Simulation summary

WSi2 (I4/mmm), dissolved Ni, rich limits set by the pure elements or spontaneous vacancies, ignoring other compounds; optB86b-vdW on r²SCAN geometries (remark: the same calculation in r2SCAN missed its lab check; may not be converged with the cell's size; this route is in doubt); Q (V_W mechanism, equilibrium, W-rich, from the most stable site) 10.12 eV; equilibrium activation energy Q for diffusion via Si vacancies in the W-rich limit, measured from its lowest-energy site 2.38 eV; equilibrium activation energy Q for diffusion via W vacancies in the Si-rich limit, measured from its lowest-energy site 8.08 eV; Q (V_Si mechanism, equilibrium, Si-rich, from the most stable site) 3.10 eV
CW$_2$ (P$\bar{3}$1m, no. 162), Co in solid solution, rich limits set by the pure elements or spontaneous vacancies, ignoring other compounds; RPBE on r²SCAN geometries (remark: the same calculation in r2SCAN missed its lab check; this route is in doubt); Q (V_W mechanism, equilibrium, W-rich, from the most stable site) 3.78 eV; equilibrium activation energy Q for diffusion via W vacancies in the C-rich limit, measured from its lowest-energy site 3.73 eV
CW (P$\bar{6}$m2, no. 187), Na in solid solution, rich limits set by the pure elements or spontaneous vacancies, ignoring other compounds; r2SCAN meta-GGA (remark: this method missed its lab check; may not be converged with the cell's size; this route is in doubt); Q (V_W mechanism, equilibrium, W-rich, from the most stable site) 9.27 eV; equilibrium activation energy Q for diffusion via W vacancies in the C-rich limit, measured from its lowest-energy site 8.80 eV